{"formula": "substitutional F at the O site in low-density amorphous InGaZnO4 (ρ = 5.24 g/cm³)", "case": "O site originally coordinated by two Ga (1.80, 1.87 Å) and one Zn (1.95 Å), Fermi level at the CBM, referenced to ½F2 and ½O2", "xc": "HSE06 (relaxed in HSE06)", "remark": "a learned potential made the glass; not checked against measurements; one site in one model; the ion has left its site, so it's more like an interstitial near a neutral vacancy", "formation energy in charge state -1 [eV]": 0.29}
{"formula": "oxygen interstitial (O_i) in a-In-Ga-Zn-O with In:Ga:Zn = 5:1:6", "case": "at a site where it rests at charge 0 as a peroxide ion, with O bonded to In at 2.20 Å, In at 2.28 Å, In at 2.55 Å, and O bonded to In at 2.23 Å, In at 2.28 Å, Zn at 2.40 Å, Fermi level at the conduction band minimum, against ½O2", "xc": "HSE06 (relaxed in HSE06)", "remark": "a learned potential made the glass; not checked against measurements, and a related check on crystals missed; one site in one model", "formation energy in charge state 0 [eV]": 0.78, "formation energy in charge state -1 [eV]": 0.79}